With r2SCAN+D3(BJ), we obtain for RbCsMgBr2Cl2 in I4mm (remark: doubtful: it includes the strain energy of another functional's geometry) a mixing energy relative to RbCsMgCl<sub>4</sub> and RbCsMgBr<sub>4</sub> in the I4mm structure of -22.45 meV/atom.